Simulation summary

Compound; Space group; Case; Functional; Drude plasma energy ħω_p averaged over directions [eV]; Drude ħω_p (ab-plane component) [eV]; Drude plasma frequency for light polarized along c [eV]; Product of resistivity and electron mean free path, averaged over directions [10⁻¹⁶ Ω m²]; Bulk resistivity × MFP, basal plane [10⁻¹⁶ Ω m²]; c-axis resistivity–mean free path product [10⁻¹⁶ Ω m²]
Cd5Ag; P-6m2; using the Au5Ag cell parameters; GGA-PBEsol; 7.646; 7.192; 8.483; 11.39; 11.99; 10.36